First-principles data

m-ZrO$_{2}$ (-111) slab in vacuum (P21/c, 6 cation layers), bare, doped with 1 Ta for Zr and 1 N for O per 44 Å² cell, dopants in the outermost cation layer; r2SCAN+rVV10 (remark: not checked against measurements); avg. effective CN of Ta: 5.6; average bond length d$_{avg}$ at the Ta site: 2.017 Å; avg. Ta partial charge (Bader): 2.80 e; mean N–cation coordination number: 4; average bond length d$_{avg}$ at the N site: 2.150 Å; avg. N partial charge (Bader): -1.60 e